DFT results

LaBiAl2O6 (Imm2), (110) surface, ending in Bi0.5O1.5 (out of BiO2) over Al, from the bulk band edges
functional: HSE06
electron affinity: 2.66 eV

ordered Al₂CSe₀.₅S₀.₅ (#82), (110) surface, outermost layer Al, subsurface CSe, from the bulk band edges
functional: HSE06
electron affinity: 4.01 eV

Zn₂SnO₄ (#65), antisite Zn on the Sn sublattice
functional: r2SCAN with HSE06 band edges
remark: further charges may be stable
(-1/-2) CTL above the VBM: 1.57 eV
(-1/-2) CTL below the CBM: 0.91 eV

ordered InAs₀.₈₇₅P₀.₁₂₅ (#216), Mg dopant on an In site, Wyckoff position 16e at (0.62, 0.62, 0.62)
functional: r2SCAN+rVV10 with HSE06 band edges
acceptor ionization energy (0/-1): 0.03 eV
(0/-1) CTL below the CBM: 0.51 eV

VMo₂S₄ (#12), (001) surface, outermost layer S, subsurface V and, on the other side, outermost layer Mo, subsurface S
functional: r2SCAN
mean surface energy γ: 1.35 J/m²
average of the principal surface stresses (mean of both faces, tension positive): 0.1 N/m

half-Heusler ZrCoBi, (111) surface, outermost layer Zr, subsurface Co, from the bulk band edges
functional: HSE06
electron affinity: 2.63 eV

defect chalcopyrite ZnAl₂Te₄, F dopant on a Te site
functional: HSE06
(+1/-1) CTL above the VBM: 1.46 eV
(+1/-1) CTL below the CBM: 0.98 eV

ZnMn₂Te₄ (#227), (111) surface, outermost layer Mn, subsurface Zn
functional: r2SCAN+rVV10
WF: 3.48 eV

CuAlTeSe (#9), (010) surface, outermost layer Cu, subsurface AlTeSe
functional: r2SCAN
surface energy per unit area: 0.40 J/m²

Ca₂TaN₃ (#36), (010) surface, outermost layer N, subsurface Ca₂Ta
functional: r2SCAN
vertical relaxation of surface nitrogen (negative towards the centre of the slab): 0.04 Å

Rb₂KFeF₆ (#225), (111) surface, outermost layer half a layer of K, subsurface Rb, from the bulk band edges
functional: HSE06
electron affinity: 0.88 eV

ZnPt(CN)₄ (#132), (102) surface, outermost layer CN, subsurface CN and ZnPt
functional: r2SCAN
surface energy per unit area: 0.36 J/m²